Fe2Si3 [P-3m1, trigonal]; rev-vdW-DF2; density of states N(E) averaged over approximately EF ± 0.4 eV 0.625 states/eV per atom
Ni5Ru4V4 [I4/m, tetragonal], (100) slab, 9.2 Å film; GGA-PBEsol; density of states N(E) averaged over approximately EF ± 0.2 eV 0.982 states/eV per atom
GaPd2SiSr [P4/nmm, tetragonal], (100) slab, 4.3 Å film; HSE03 (remark: doubtful: it includes the strain energy of another functional's geometry); surface formation energy 0.89 J/m2
Mg2Pd3Zn [P4/mmm, tetragonal], (110) slab, 8.4 Å film; r²SCAN; average nearest-neighbor distance ⟨dNN⟩ 2.643 Å; film thickness measured between the outermost atomic centers 6.678 Å; minimum interatomic distance 2.562 Å
F2O3Sr4 [C2/m, monoclinic], (110) slab, 10.2 Å film; HSE; ionization potential 4.34 eV
CoSc3Zn2 [P4/mmm, tetragonal], neutral Sc-on-Co antisite defect (ScCo), 24-atom cell; HSE; density of states N(E) averaged over approximately EF ± 0.4 eV 0.501 states/eV per atom; spin polarisation near the Fermi level 0.71 %; maximum atom-resolved spin moment 1.718 μB
As2Co2CuO8 [P-1, triclinic], substitutional Ge impurity at the As site (GeAs), 1 in 8; r²SCAN; M_tot per cell 29 μB; maximum atom-resolved spin moment 2.760 μB
OTi6 [Cmmm, orthorhombic], (010) slab, 4.1 Å film; r²SCAN; computed VBM–CBM gap 0.00 eV
IrScY [Pnma, orthorhombic], (001) slab, 12.8 Å film; HSE (remark: doubtful: it includes the strain energy of another functional's geometry); surface formation energy 1.19 J/m2
Ti3WAl2C2 [P3m1], Mo substituting for Ti (site 2 of 3), 1 in 12; r²SCAN; substitutional energy 0.95 eV
LaAu [Pnma], (001) surface, 11.8 Å film; GGA-PBEsol; surface formation energy 1.12 J/m2
NbNi3 [P63/mmc]; r²SCAN; E_form -0.27 eV/atom [experimental value: NbNi3 (δ): formation enthalpy = -130 kJ/mol]
Ba5Cr5O14 [P-3m1, trigonal], substitutional Ta impurity at the Cr site (TaCr) (site 3 of 3), 1 in 5; HSE12 (remark: not the ground state; doubtful: the run may have ended in a false, metastable or unconverged electronic or spin state); computed maximum gap around the Fermi energy 3.286 eV; computed energy gap between occupied and unoccupied states 3.286 eV; M_tot per cell 9 μB
Hf2TiSiO8 [I-4m2], Sb substituting for Ti, 1 in 4; DD-r²SCANH; computed maximum gap around the Fermi energy 3.305 eV; computed energy gap between occupied and unoccupied states 2.534 eV; M_tot per cell 1 μB; maximum atom-resolved spin moment 0.147 μB
BiInMnZr6 [P-6, hexagonal]; vdW-DF-cx (remark: doubtful: it includes the strain energy of another functional's geometry); ΔH_mix relative to Zr6MnIn2 (P-62m) and Zr6MnBi2 (P-62m) 3.399 meV per atom
IMo2SSe6Ta2 [Cm, monoclinic], far pair; r²SCAN (remark: doubtful: the average over energy may be far from the value at the Fermi level itself, and can even change the other way); density of states N(E) averaged over approximately EF ± 0.4 eV 0.347 states/eV per atom
MgO4Se [Pnma, orthorhombic], substitutional Ba impurity at the Mg site (BaMg), 1 in 8; GGA-PBEsol (remark: doubtful: the cell isn't fully relaxed); substitutional energy 0.09 eV
CrI6LiRb2, (10-10) film, about 14 Å thick (on the ordered crystal's own axes), with Cl for the outermost I; HSE; electron affinity (EA) 3.66 eV
Hf2TaIr [P4/mmm]; SevenNet-l3i5 (machine-learned potential) (remark: doubtful: it relaxed to a cell whose proportions differ from the given one's by over 8%); C44 43.88 GPa; Poisson's ratio (Voigt–Reuss–Hill average) 0.432; polycrystalline longitudinal elastic wave velocity vl 3.609 km/s; transverse sound velocity vt of the polycrystalline aggregate 1.247 km/s; Debye temperature from elastic constants 158.2 K
PdCu19 [P4/mmm], Li substituting for Cu (site 3 of 8), 5.26% Li; HSE; density of states N(E) averaged over approximately EF ± 0.4 eV 0.234 states/eV per atom
Mn4FePtNi4, (110) film, about 9 Å thick (on the ordered crystal's own axes), with Co for the outermost Mn; HISS; electron work function 3.95 eV
Si4Ti3Zr2 [P21/c, monoclinic], substitutional Ga impurity at the Si site (GaSi) (next to 1 Si, 5 Ti and 3 Zr), 1 in 16; GGA-PBEsol; substitutional energy 1.01 eV
YAlN2 [Pna21]; GGA-PBEsol; computed minimum direct band gap 2.436 eV
CrNiPdPt [F222, orthorhombic]; GGA-PBEsol; density of states N(E) averaged over approximately EF ± 0.4 eV 1.072 states/eV per atom; maximum atom-resolved spin moment 2.334 μB